First-principles data

1. V-substituted 4H-SiC (P63mc, 6.25% of Si atoms replaced, dopant density 3.0×10²¹ cm⁻³), periodic array of neutral dopants, site beside 4 C (quasi-cubic), at the undoped r2SCAN lattice, no spin-orbit coupling: HSE06 on r²SCAN geometries (remark: not checked against measurements) calculated mean energy of the lowest majority-spin impurity band in the gap above the valence band edge 1.52 eV, calculated bottom of the lowest majority-spin dopant-induced band in the gap, with respect to the VBM 1.43 eV, calculated top of the lowest majority-spin impurity band in the gap above the valence band edge 1.63 eV, filling of the lowest majority-spin dopant-induced band inside the gap 89 %, fraction on V of the lowest majority-spin impurity band in the gap 83 %, fraction on the neighbours of V of the lowest majority-spin impurity band in the gap 4 %
2. 2H-MoTe2 (space group P63/mmc) doped with 1.6×10²¹ cm⁻³ fluorine occupying 6.25% of the tellurium sites, bulk layered, fixed cell of the undoped crystal (r2SCAN+rVV10), periodic neutral dopants, 3m site, SOC excluded: HSE06 on r²SCAN+rVV10 geometries (remark: not checked against measurements; another form is close in energy, and other methods may prefer it) calculated mean energy of the lowest majority-spin impurity band in the gap above the valence band edge 0.39 eV, calculated bottom of the lowest majority-spin dopant-induced band in the gap, with respect to the VBM 0.01 eV, calculated top of the lowest majority-spin impurity band in the gap above the valence band edge 1.07 eV, filling of the lowest majority-spin dopant-induced band inside the gap 78 %, fraction on F of the lowest majority-spin impurity band in the gap 1 %, fraction on the neighbours of F of the lowest majority-spin impurity band in the gap 67 %
3. Mn-doped Si (Fd-3m, 7.7×10²⁰ cm⁻³, 1.56 at.% substitutional Mn), ordered neutral dopants, r2SCAN lattice parameters of the pristine host, site symmetry -43m, spin-orbit coupling neglected: HSE06 on r²SCAN geometries (remark: not checked against measurements; the valence band edge is ill-defined) calculated mean energy of the lowest majority-spin impurity band in the gap above the valence band edge 0.11 eV, calculated bottom of the lowest majority-spin dopant-induced band in the gap, with respect to the VBM 0.11 eV, calculated top of the lowest majority-spin impurity band in the gap above the valence band edge 0.88 eV, filling of the lowest majority-spin dopant-induced band inside the gap 100 %, fraction on Mn of the lowest majority-spin impurity band in the gap 25 %, fraction on the neighbours of Mn of the lowest majority-spin impurity band in the gap 32 %
4. Pmc21 MgZnO2 doped with 2.6×10^21 cm^-3 Nb on Zn sites (12.5% substitution), chemically ordered alloy, supercell of neutral dopants, lattice constants from undoped r2SCAN, m dopant site, SOC not included: LAK on r²SCAN geometries (remark: not checked against measurements; the host is distorted throughout the cell; another form is close in energy, and other methods may prefer it) calculated mean energy of the lowest majority-spin impurity band in the gap above the valence band edge 2.78 eV, calculated bottom of the lowest majority-spin dopant-induced band in the gap, with respect to the VBM 2.21 eV, calculated top of the lowest majority-spin impurity band in the gap above the valence band edge 2.98 eV, filling of the lowest majority-spin dopant-induced band inside the gap 100 %, fraction on Nb of the lowest majority-spin impurity band in the gap 5 %, fraction on the neighbours of Nb of the lowest majority-spin impurity band in the gap 2 %
5. cubic SiC (3C, F-43m) with 3.12% of the carbon atoms replaced by cadmium (1.5×10²¹ cm⁻³), neutral dopants in a periodic supercell, undoped r2SCAN lattice parameters, without SOC: LAK on r²SCAN geometries (remark: not checked against measurements; its carriers are neither clearly free nor bound) calculated mean energy of the lowest majority-spin impurity band in the gap above the valence band edge 1.66 eV, calculated bottom of the lowest majority-spin dopant-induced band in the gap, with respect to the VBM 1.52 eV, calculated top of the lowest majority-spin impurity band in the gap above the valence band edge 1.99 eV, filling of the lowest majority-spin dopant-induced band inside the gap 100 %, fraction on Cd of the lowest majority-spin impurity band in the gap 29 %, fraction on the neighbours of Cd of the lowest majority-spin impurity band in the gap 28 %
6. GaN (P63mc) with Sn on 6.25% of the N sites (2.7×10²¹ cm⁻³), periodic array of neutral dopants, at the undoped r2SCAN lattice, no spin-orbit coupling: r²SCAN (remark: not checked against measurements) calculated mean energy of the lowest majority-spin impurity band in the gap above the valence band edge 0.81 eV, calculated bottom of the lowest majority-spin dopant-induced band in the gap, with respect to the VBM 0.17 eV, calculated top of the lowest majority-spin impurity band in the gap above the valence band edge 1.20 eV, filling of the lowest majority-spin dopant-induced band inside the gap 100 %, fraction on Sn of the lowest majority-spin impurity band in the gap 35 %, fraction on the neighbours of Sn of the lowest majority-spin impurity band in the gap 30 %